Simulation summary

Our DFT code (r2SCAN, Freysoldt) run on germanium defect in Al₄₈N₄₈ finished: depth of the (+1/−1) charge-state transition level = 0.746 eV, correlation energy (U) = -0.888 eV, E_opt = 2.39 eV
HSE (32% exact exchange) with Kumagai-Oba charge correction run on Al₃₈Ga₈B₂N₄₈:Sn at a strain of −1.5% finished: depth of the (+1/−1) charge-state transition level = 0.728 eV, correlation energy (U) = -0.0574 eV, E_opt = 2.17 eV
VASP (PBEsol, Makov-Payne) run on Ge in Al18Ga30N48 at +2% strain finished: depth of the (+1/−1) charge-state transition level = -0.835 eV, E_opt = -0.0750 eV
Our DFT code (r2SCAN, Freysoldt) run on Al₃₉Ga₆In₃N₄₈:Sn at a strain of +1.5% finished: depth of the (+1/−1) charge-state transition level = 0.106 eV, correlation energy (U) = -0.118 eV, E_opt = 1.40 eV
VASP (PBEsol, Makov-Payne) run on Al₂₂Ga₂₄In₂N₄₈:C at a strain of +2% finished: depth of the (+1/−1) charge-state transition level = -0.311 eV, correlation energy (U) = 0.700 eV, E_opt = 0.478 eV
VASP (PBEsol, Makov-Payne) run on C in Al26Ga22N48 finished: depth of the (+1/−1) charge-state transition level = -0.0698 eV, correlation energy (U) = 0.228 eV
VASP (PBEsol, Makov-Payne) run on carbon defect in Al₁₆Ga₃₂N₄₈ finished: depth of the (+1/−1) charge-state transition level = -0.457 eV, correlation energy (U) = 0.990 eV, E_opt = 0.569 eV
VASP (PBEsol, Makov-Payne) run on tin defect in Al₃₄Ga₁₄N₄₈ finished: depth of the (+1/−1) charge-state transition level = 0.0691 eV, correlation energy (U) = -0.0403 eV, E_opt = 1.27 eV